{"compound": "SnAlAsSe", "space_group": "P4/mmm", "method": "GGA-PBE", "volume per atom [Å^3/atom]": 23}
{"compound": "Ag4In", "space_group": "Ccce", "method": "MACE-MPA-0 (machine-learned potential)", "volume per atom [Å^3/atom]": 21}